Simulation summary

DFT-PBEsol gives ordered PbS0.6Se0.4 (11-20) (R-3m) (6.3 Å slab) a surface energy of 0.6 J/m².
DFT-r2SCAN predicts that YSc2InGa2N6 (Cm) has a crystallographic density Dx of 6.171 g/cm³, a mean nearest-neighbor separation of 2.180 Å, a lattice parameter a of 16.31 Å, a lattice parameter b of 3.184 Å, a c of 5.662 Å and an interaxial angle β in the conventional cell of 108.8 degrees.
PET-MAD-S 1.6 (machine-learned potential) predicts that InGaS3 (001) (C2/m) (14.0 Å slab) has a surface energy of 0.8 J/m².
DFT-PBE predicts that Li2GaPTe (P4/mmm) has a mean density of states in a window of roughly ±0.2 eV centred on EF of 0.251 states/eV per atom.
PBE+D3(BJ) gives a neutral antimony vacancy defect (Vac_Sb) (site 3 of 3) in InSb3Te6 (Cm) (30-atom cell, chemical potentials of the pure elements) an E_f of 1.6 eV.
DFT-PBEsol gives a neutral titanium vacancy defect (Vac_Ti) in Hf3Ti2Ga3 (P63/mcm) (32-atom cell, chemical potentials of the pure elements) an E_f of 3.1 eV.
DFT-PBE predicts that HfTiCSi (100) (Pmn21) (9.1 Å slab) has a mean density of states in a window of roughly ±0.2 eV centred on EF of 0.674 states/eV per atom.
PBE+D3(BJ) gives ordered In0.75Ga0.25Te0.25Se0.75 (P3m1) a lattice parameter a of 4.039 Å and a c of 33.53 Å.